Simulation summary

compound & case & functional & remark & result \\
\hline
ZrO$_{2}$ in the polar orthorhombic Pca2_1 structure doped with Si at 3.12% of cation sites and containing uncompensated O vacancies at 3.12% of O sites & stress-free, one quasi-random Zr31SiO62 cell, uniform polarization reversal with oxygen crossing the cation planes, through Pbcm & HSE06 on r2SCAN+rVV10 geometries & not checked against measurements & switching barrier 161.5 meV per formula unit \\
polar Pca2₁ phase of Hf$_{0.5}$Zr$_{0.5}$O$_{2}$ with 6.25 cat.% Sc and compensating vacancies on 1.56% of O sites & (111) film at 0% biaxial strain, one quasi-random Hf15Zr15Sc2O63 cell, uniform polarization reversal with oxygen crossing the cation planes, through Pbcm & DFT-LDA & not checked against measurements & switching barrier 152.0 meV per formula unit; energy of the reversed state relative to the start, with the dopants left in place 2.2 meV per formula unit; spontaneous polarization (half the charge switched along c) 66.6 μC/cm² \\
polar orthorhombic Hf$_{0.5}$Zr$_{0.5}$O$_{2}$ with Sn substituting for 12.5% of the cations & stress-free, one quasi-random Hf14Zr14Sn4O64 cell, lowest unconstrained path found for polarization reversal in 32 formula units & GGA-PBEsol & not checked against measurements; the saddle is unconfirmed & switching barrier 50.8 meV per formula unit \\
wurtzite-type GaN with boron substituted on 8.33% of the cation sites & (0001) film at -1% biaxial strain, one quasi-random Ga44B4N48 cell, uniform polarization reversal through the layered hexagonal structure & HSE06 on r2SCAN+rVV10 geometries & not checked against measurements & switching barrier 509.3 meV per formula unit \\
polar Pca2₁ phase of Hf$_{0.5}$Zr$_{0.5}$O$_{2}$ with 3.12 cat.% Ca and compensating vacancies on 1.56% of O sites & (111) film at -2% biaxial strain, one quasi-random Zr16Hf15CaO63 cell, uniform polarization reversal with oxygen crossing the cation planes, through Pbcm & DFT-LDA & not checked against measurements & switching barrier 133.6 meV per formula unit; energy of the reversed state relative to the start, with the dopants left in place 1.3 meV per formula unit; spontaneous polarization (half the charge switched along c) 64.6 μC/cm² \\
wurtzite-type GaN with scandium substituted on 50% of the cation sites & stress-free, one quasi-random Ga24Sc24N48 cell, lowest unconstrained path found for polarization reversal in 48 formula units & r2SCAN+rVV10 & not checked against measurements & switching barrier 53.7 meV per formula unit \\
wurtzite AlN co-doped with Mg (25% of cation sites) and Si (25% of cation sites) & stress-free, one quasi-random Al24Mg12Si12N48 cell, lowest unconstrained path found for polarization reversal in 48 formula units & GGA-PBEsol & not checked against measurements & switching barrier 91.8 meV per formula unit \\
polar orthorhombic (Pca21) ZrO$_{2}$ with La on 12.5% of the cation sites and compensating vacancies on 3.12% of the O sites, with the dopants filling adjacent cation planes in turn, normal to the polar phase's b axis & stress-free, Zr28La4O62 cell, uniform polarization reversal with the polar and spacer layers swapping roles & HSE06 on r2SCAN+rVV10 geometries & not checked against measurements & switching barrier 35.8 meV per formula unit \\
wurtzite-type GaN with scandium substituted on 25% of the cation sites & (0001) film at -1% biaxial strain, one quasi-random Ga36Sc12N48 cell, lowest unconstrained path found for polarization reversal in 48 formula units & DFT-LDA & not checked against measurements & switching barrier 101.3 meV per formula unit \\
polar Pca2₁ phase of HfO$_{2}$ with 3.12 cat.% Ba and compensating vacancies on 1.56% of O sites & (111) film at +2% biaxial strain, one quasi-random Hf31BaO63 cell, uniform polarization reversal through the tetragonal structure & GGA-PBEsol & not checked against measurements; the tetragonal structure is no minimum here, so the path may pass by others & switching barrier 52.2 meV per formula unit; energy of the reversed state relative to the start, with the dopants left in place 31.0 meV per formula unit; spontaneous polarization (half the charge switched along c) 43.4 μC/cm² \\
polar Pca2₁ phase of Hf$_{0.5}$Zr$_{0.5}$O$_{2}$ with 6.25 cat.% Ga and compensating vacancies on 1.56% of O sites & (111) film at +2% biaxial strain, one quasi-random Hf15Zr15Ga2O63 cell, lowest unconstrained path found for polarization reversal in 32 formula units & DFT-LDA & not checked against measurements; its saddle is one of uniform reversal & switching barrier 27.8 meV per formula unit \\
polar orthorhombic Hf$_{0.5}$Zr$_{0.5}$O$_{2}$ with Ce substituting for 6.25% of the cations & (001) film at +1% biaxial strain, one quasi-random Hf15Zr15Ce2O64 cell, lowest unconstrained path found for polarization reversal in 32 formula units & r²SCAN & not checked against measurements & switching barrier 27.1 meV per formula unit \\
polar orthorhombic (Pca21) Hf0.5Zr0.5O2 with Al on 6.25% of the cation sites and compensating vacancies on 1.56% of the O sites & (111) film at +2% biaxial strain, one quasi-random Hf15Zr15Al2O63 cell, lowest unconstrained path found for polarization reversal in 32 formula units & r2SCAN+rVV10 & not checked against measurements & switching barrier 27.0 meV per formula unit \\
polar Pca2₁ phase of HfO$_{2}$ with 6.25 cat.% Al and F on 3.12% of anion sites & stress-free, one quasi-random Hf30Al2O62F2 cell, uniform polarization reversal with oxygen crossing the cation planes, through Pbcm & GGA-PBEsol & not checked against measurements & switching barrier 152.0 meV per formula unit; energy of the reversed state relative to the start, with the dopants left in place 5.6 meV per formula unit; spontaneous polarization (half the charge switched along c) 71.1 μC/cm² \\
wurtzite AlN co-doped with Zn (8.33% of cation sites) and Si (8.33% of cation sites) & (0001) film at -3% biaxial strain, one quasi-random Al40Zn4Si4N48 cell, uniform polarization reversal through the layered hexagonal structure & r²SCAN & not checked against measurements & switching barrier 685.3 meV per formula unit; energy of the reversed state relative to the start, with the dopants left in place 0.9 meV per formula unit; spontaneous polarization (half the charge switched along c) 150.6 μC/cm² \\
polar orthorhombic HfO$_{2}$ (space group Pca2₁) & (001) film at -2% biaxial strain, uniform polarization reversal through the tetragonal structure & GGA-PBEsol & not checked against measurements & switching barrier 83.0 meV per formula unit; spontaneous polarization (half the charge switched along c) 60.4 μC/cm² \\
wurtzite-type AlN with gadolinium substituted on 33.3% of the cation sites & (0001) film at -2% biaxial strain, one quasi-random Al32Gd16N48 cell, lowest unconstrained path found for polarization reversal in 48 formula units & GGA-PBEsol & not checked against measurements & switching barrier 24.6 meV per formula unit \\
polar Pca2₁ phase of Hf$_{0.5}$Zr$_{0.5}$O$_{2}$ with 6.25 cat.% Gd and compensating vacancies on 1.56% of O sites & (001) film at +1% biaxial strain, one quasi-random Hf15Zr15Gd2O63 cell, lowest unconstrained path found for polarization reversal in 32 formula units & HSE06 on r2SCAN+rVV10 geometries & not checked against measurements; the saddle is unconfirmed & switching barrier 22.0 meV per formula unit \\
wurtzite-type GaN with lutetium substituted on 8.33% of the cation sites & (0001) film at -3% biaxial strain, one quasi-random Ga44Lu4N48 cell, lowest unconstrained path found for polarization reversal in 48 formula units & HSE06 on r2SCAN+rVV10 geometries & not checked against measurements & switching barrier 105.7 meV per formula unit \\
wurtzite-type Al$_{0.75}$Sc$_{0.25}$N with yttrium substituted on 16.7% of the cation sites & stress-free, one quasi-random Al28Sc12Y8N48 cell, uniform polarization reversal through the layered hexagonal structure & r²SCAN & not checked against measurements & switching barrier 126.6 meV per formula unit; energy of the reversed state relative to the start, with the dopants left in place -2.2 meV per formula unit \\
wurtzite Al0.75Sc0.25N with La on 8.33% of the cation sites & (0001) film at -1% biaxial strain, one quasi-random Al32Sc12La4N48 cell, lowest unconstrained path found for polarization reversal in 48 formula units & HSE06 on r2SCAN+rVV10 geometries & not checked against measurements & switching barrier 57.4 meV per formula unit \\
wurtzite-type GaN with gadolinium substituted on 8.33% of the cation sites & (0001) film at +2% biaxial strain, one quasi-random Ga44Gd4N48 cell, uniform polarization reversal through the layered hexagonal structure & GGA-PBEsol & not checked against measurements & switching barrier 399.3 meV per formula unit; energy of the reversed state relative to the start, with the dopants left in place 0.4 meV per formula unit \\
wurtzite-type Al$_{0.67}$Sc$_{0.33}$N with yttrium substituted on 8.33% of the cation sites & (0001) film at +2% biaxial strain, one quasi-random Al28Sc16Y4N48 cell, lowest unconstrained path found for polarization reversal in 48 formula units & DFT-LDA & not checked against measurements & switching barrier 35.7 meV per formula unit \\
polar Pca2₁ phase of Hf$_{0.5}$Zr$_{0.5}$O$_{2}$ with 12.5 cat.% Bi and compensating vacancies on 3.12% of O sites & stress-free, one quasi-random Hf14Zr14Bi4O62 cell, uniform polarization reversal with oxygen crossing the cation planes, through Pbcm & r²SCAN & not checked against measurements & switching barrier 175.5 meV per formula unit; energy of the reversed state relative to the start, with the dopants left in place 35.5 meV per formula unit; spontaneous polarization (half the charge switched along c) 72.1 μC/cm² \\
polar orthorhombic (Pca21) Hf0.5Zr0.5O2 with Al on 6.25% of the cation sites and Ta on 6.25% of the cation sites & stress-free, one quasi-random Hf14Zr14Al2Ta2O64 cell, uniform polarization reversal through the tetragonal structure & GGA-PBEsol & not checked against measurements; the tetragonal structure is distorted & switching barrier 44.6 meV per formula unit; energy of the reversed state relative to the start, with the dopants left in place 3.3 meV per formula unit; spontaneous polarization (half the charge switched along c) 49.5 μC/cm² \\
wurtzite GaN co-doped with Zn (6.25% of cation sites) and Mo (2.08% of cation sites) & stress-free, one quasi-random Ga44Zn3MoN48 cell, lowest unconstrained path found for polarization reversal in 48 formula units & HSE06 on r2SCAN+rVV10 geometries & not checked against measurements & switching barrier 100.2 meV per formula unit \\
wurtzite GaN with Mg on 8.33% of the cation sites and Hf on 8.33% of the cation sites & stress-free, one quasi-random Ga40Mg4Hf4N48 cell, uniform polarization reversal through the layered hexagonal structure & r2SCAN+rVV10 & not checked against measurements & switching barrier 340.4 meV per formula unit; energy of the reversed state relative to the start, with the dopants left in place 3.3 meV per formula unit; spontaneous polarization (half the charge switched along c) 126.6 μC/cm² \\
polar Pca2₁ phase of ZrO$_{2}$ with 3.12 cat.% Ca and compensating vacancies on 1.56% of O sites & stress-free, one quasi-random Zr31CaO63 cell, uniform polarization reversal through the tetragonal structure & HSE06 on r2SCAN+rVV10 geometries & not checked against measurements & switching barrier 30.3 meV per formula unit \\
polar Pca2₁ phase of Hf$_{0.5}$Zr$_{0.5}$O$_{2}$ with 9.38 cat.% Ca and compensating vacancies on 4.69% of O sites & stress-free, one quasi-random Zr15Hf14Ca3O61 cell, uniform polarization reversal with oxygen crossing the cation planes, through Pbcm & r2SCAN+rVV10 & not checked against measurements; a more distorted form of the stress-free polar phase is lower & switching barrier 129.1 meV per formula unit; energy of the reversed state relative to the start, with the dopants left in place -10.4 meV per formula unit; spontaneous polarization (half the charge switched along c) 73.2 μC/cm² \\
polar orthorhombic (Pca21) ZrO2 with La on 3.12% of the cation sites and Ta on 3.12% of the cation sites & stress-free, one quasi-random Zr30LaTaO64 cell, lowest unconstrained path found for polarization reversal in 32 formula units & DFT-LDA & not checked against measurements & switching barrier 26.2 meV per formula unit \\
polar orthorhombic (Pca21) HfO2 with Cd on 6.25% of the cation sites and compensating vacancies on 3.12% of the O sites & stress-free, one quasi-random Hf30Cd2O62 cell, uniform polarization reversal with the polar and spacer layers swapping roles & r²SCAN & not checked against measurements & switching barrier 72.7 meV per formula unit; energy of the reversed state relative to the start, with the dopants left in place 39.0 meV per formula unit; spontaneous polarization (half the charge switched along c) 47.0 μC/cm² \\
polar Pca2₁ phase of ZrO$_{2}$ with 3.12 cat.% Ca and compensating vacancies on 1.56% of O sites & (111) film at +3% biaxial strain, one quasi-random Zr31CaO63 cell, uniform polarization reversal with oxygen crossing the cation planes, through Pbcm & r2SCAN+rVV10 & not checked against measurements & switching barrier 149.8 meV per formula unit; energy of the reversed state relative to the start, with the dopants left in place -3.6 meV per formula unit; spontaneous polarization (half the charge switched along c) 79.4 μC/cm²; spontaneous polarization (normal to the film) 44.5 μC/cm² \\